Computed values

With PBEsol, we obtain for a platinum substitutional on iron in tetragonal Fe2 Mn1 Ti3 in P4/mmm, No. 123 (25% Pt-doped) a DOS within ~0.4 eV of EF of 0.570 states/eV per atom, a total spin moment ms of the cell of 0.000 μ_B and a maximum local spin moment of 0.000 μ_B.